First-principles data

- CH6MnN10 (space group P21/c): r2SCAN+rVV10 shear modulus of elasticity 7.3 GPa, E 19.4 GPa, Poisson coefficient 0.34, volumetric mass density 1.85 g/cm^3, incompressibility K 19.1 GPa, elastic anisotropy index Aᵁ 2.8
- PtZn₄ (space group I4/m, No. 87): DFT (r2SCAN) shear modulus of elasticity 53.5 GPa, E 142 GPa, Poisson coefficient 0.33, volumetric mass density 10.9 g/cm^3, incompressibility K 135 GPa, elastic anisotropy index Aᵁ 0.93
- Mn₂Pt₅Zn (space group Pbam, No. 55): DFT (r2SCAN) shear modulus of elasticity 81.6 GPa, E 216 GPa, Poisson coefficient 0.33, volumetric mass density 16.2 g/cm^3, incompressibility K 208 GPa, elastic anisotropy index Aᵁ 0.64
- LaSeF (space group P63/mmc): DFT (r2SCAN) shear modulus of elasticity 45.0 GPa, E 115 GPa, Poisson coefficient 0.28, volumetric mass density 6.18 g/cm^3, incompressibility K 82.8 GPa, elastic anisotropy index Aᵁ 0.14
- Li2Ti2CoIrSi2 (space group P-4m2): DFT (r2SCAN) shear modulus of elasticity 107 GPa, E 267 GPa, Poisson coefficient 0.24, volumetric mass density 6.97 g/cm^3, incompressibility K 172 GPa, elastic anisotropy index Aᵁ 0.53
- AgF₇In₂ (space group R3̄m, No. 166): DFT (r2SCAN) shear modulus of elasticity 23.0 GPa, E 63.6 GPa, Poisson coefficient 0.39, volumetric mass density 5.88 g/cm^3, incompressibility K 92.2 GPa, elastic anisotropy index Aᵁ 2.0
- GeIr₂Mg (space group P4/mmm, No. 123): DFT (r2SCAN) shear modulus of elasticity 77.4 GPa, E 207 GPa, Poisson coefficient 0.34, volumetric mass density 14.1 g/cm^3, incompressibility K 209 GPa, elastic anisotropy index Aᵁ 1.7
- Nb4GaSiC2 (space group P-6m2): DFT (r2SCAN) shear modulus of elasticity 104 GPa, E 266 GPa, Poisson coefficient 0.28, volumetric mass density 7.22 g/cm^3, incompressibility K 199 GPa, elastic anisotropy index Aᵁ 1.0
- Na2ZrSe3 (space group C2/m): DFT (r2SCAN) shear modulus of elasticity 25.9 GPa, E 63.7 GPa, Poisson coefficient 0.23, volumetric mass density 4.32 g/cm^3, incompressibility K 38.7 GPa, elastic anisotropy index Aᵁ 0.27
- Sc5Rh4Al (space group P4/mmm): DFT (r2SCAN) shear modulus of elasticity 56.6 GPa, E 148 GPa, Poisson coefficient 0.31, volumetric mass density 6.44 g/cm^3, incompressibility K 128 GPa, elastic anisotropy index Aᵁ 0.11
- Al₈Ca₃Y (space group P3m1, No. 156): DFT (r2SCAN) shear modulus of elasticity 49.3 GPa, E 118 GPa, Poisson coefficient 0.20, volumetric mass density 2.81 g/cm^3, incompressibility K 65.4 GPa, elastic anisotropy index Aᵁ 0.04
- Al₂Fe₂HfIr₂Zr (space group P4̄m2, No. 115): DFT (r2SCAN) shear modulus of elasticity 122 GPa, E 308 GPa, Poisson coefficient 0.26, volumetric mass density 11.6 g/cm^3, incompressibility K 211 GPa, elastic anisotropy index Aᵁ 0.01
- CoN₆Na₃O₁₂ (space group R3̄, No. 148): r2SCAN+U shear modulus of elasticity 16.6 GPa, E 42.8 GPa, Poisson coefficient 0.29, volumetric mass density 2.59 g/cm^3, incompressibility K 34.1 GPa, elastic anisotropy index Aᵁ 0.93
- C₆H₄CoN₄O₂ (space group P2₁2₁2₁, No. 19): r2SCAN+rVV10 shear modulus of elasticity 8.5 GPa, E 22.1 GPa, Poisson coefficient 0.29, volumetric mass density 2.03 g/cm^3, incompressibility K 13.2 GPa, elastic anisotropy index Aᵁ 11
- AlF₉Sc₂ (space group P3̄m1, No. 164): DFT (r2SCAN) shear modulus of elasticity 51.5 GPa, E 133 GPa, Poisson coefficient 0.30, volumetric mass density 2.72 g/cm^3, incompressibility K 109 GPa, elastic anisotropy index Aᵁ 3.7
- Ba6Bi2Al12O27 (space group R3): DFT (r2SCAN) shear modulus of elasticity 46.2 GPa, E 118 GPa, Poisson coefficient 0.28, volumetric mass density 4.68 g/cm^3, incompressibility K 87.8 GPa, elastic anisotropy index Aᵁ 0.04
- PdSc₂Zr (space group P4/mmm, No. 123): DFT (r2SCAN) shear modulus of elasticity 37.1 GPa, E 97.5 GPa, Poisson coefficient 0.31, volumetric mass density 5.72 g/cm^3, incompressibility K 84.7 GPa, elastic anisotropy index Aᵁ 0.38
- Al₂CaGa (space group Pnma, No. 62): DFT (r2SCAN) shear modulus of elasticity 38.5 GPa, E 94.4 GPa, Poisson coefficient 0.23, volumetric mass density 3.12 g/cm^3, incompressibility K 57.1 GPa, elastic anisotropy index Aᵁ 0.25
- AlCa₂Pt₃ (space group R3̄m, No. 166): DFT (r2SCAN) shear modulus of elasticity 56.7 GPa, E 148 GPa, Poisson coefficient 0.30, volumetric mass density 10.4 g/cm^3, incompressibility K 125 GPa, elastic anisotropy index Aᵁ 0.79
- AgPbAsS3 (space group P21/c): DFT (r2SCAN) shear modulus of elasticity 11.7 GPa, E 31.4 GPa, Poisson coefficient 0.34, volumetric mass density 5.69 g/cm^3, incompressibility K 30.7 GPa, elastic anisotropy index Aᵁ 1.1; vs expt.: density 5.822 g/cm³ (marrite, X-ray density)
- Mo₅Ta₆V (space group Immm, No. 71): DFT (r2SCAN) shear modulus of elasticity 86.4 GPa, E 230 GPa, Poisson coefficient 0.33, volumetric mass density 13.5 g/cm^3, incompressibility K 227 GPa, elastic anisotropy index Aᵁ 0.30
- MoCr2Ga (space group Ama2): DFT (r2SCAN) shear modulus of elasticity 102 GPa, E 242 GPa, Poisson coefficient 0.19, volumetric mass density 8.15 g/cm^3, incompressibility K 131 GPa, elastic anisotropy index Aᵁ 0.10
- AgBi2Se4 (space group C2/m): r2SCAN+rVV10 shear modulus of elasticity 10.1 GPa, E 28.0 GPa, Poisson coefficient 0.38, volumetric mass density 7.33 g/cm^3, incompressibility K 33.4 GPa, elastic anisotropy index Aᵁ 5.1
- Cr₃O₈Zn₂ (space group P1̄, No. 2): r2SCAN+U shear modulus of elasticity 57.6 GPa, E 154 GPa, Poisson coefficient 0.34, volumetric mass density 5.01 g/cm^3, incompressibility K 156 GPa, elastic anisotropy index Aᵁ 2.2